1. low-density amorphous InGaZnO4 (5.53 g/cm³), Ga atom (bonded to 4 O and 1 H; to 4 O without the defect; 1.80 Å from the defect) at interstitial H (charge -1; as H on metal; nearest metals Zn at 1.7 Å, Ga at 1.8 Å, Zn at 2.2 Å, Ga at 2.9 Å and Ga at 3.1 Å): LAK on r2SCAN geometries (remark: such values missed their lab check; a learned potential made the glass; usually not the lowest form at this charge) NQCC C_Q for Ga-71 -10.2 MHz